{"compound": "single-atom Au on a suspended graphene sheet with a 4O-substituted divacancy rim", "method": "HSE06+rVV10 on r2SCAN+rVV10 geometries", "remark": "not checked against measurements", "permeation barrier across the sheet, referenced to the landing site [eV]": 2.60}